Simulation summary

Compound  Symmetry  Case  Functional  min. optical phonon freq. at Γ (imag. as negative) [cm⁻¹]
CoPdGeSi  Pmn21  -  MACE-MPA-0 (machine-learned potential)  89.72
TiSiO<sub>4</sub>  No. 216  -  rigid-ion Morse (force field)  79.52
AlTiGd<sub>2</sub>O<sub>6</sub>  No. 225  -  SevenNet-l3i5 (machine-learned potential)  -236.7
AlGaInN<sub>3</sub>  No. 156  -  PET-MAD-S 1.6 (machine-learned potential)  57.89
SnO2  P42/nmc  at 2 GPa  DFT-PBE  11.49
HfRh3  Pm-3m  at 20 GPa  DFT-PBEsol  159.9
AlTiBi<sub>2</sub>O<sub>6</sub>  No. 225  -  SevenNet-l3i5 (machine-learned potential)  -182.1
LiNiGa2  Fm-3m  -  SevenNet-l3i5 (machine-learned potential)  109.5